{"compound": "AuCu6Sn5", "space_group": "P-6m2", "system": "neutral Sn vacancy (site 3 of 3), 36-atom cell", "method": "r²SCAN+rVV10", "density of states within about 0.4 eV of the Fermi energy [states/eV per atom]": 0.353}